Calculated properties

[r²SCAN] YGaAl2N4 (space group #25), uniaxial [010] strain of +3.6%: lowest optical phonon at the zone centre (negative if imaginary) = 139.1 cm⁻¹, mean electronic relative permittivity = 5.457, long-wavelength refractive index (mean over directions) = 2.336
[PBEsol] calcium metavanadate (CaV2O6) (space group #12) (remark: doubtful): lowest optical phonon at the zone centre (negative if imaginary) = 85.30 cm⁻¹
[HSE06] TiRh3 (space group Pm-3m), +3% uniaxial strain along [001], other dimensions held: lowest optical phonon at the zone centre (negative if imaginary) = 147.2 cm⁻¹
[HSE06] K3RbAg2Bi2 (space group #6): lowest optical phonon at the zone centre (negative if imaginary) = 43.29 cm⁻¹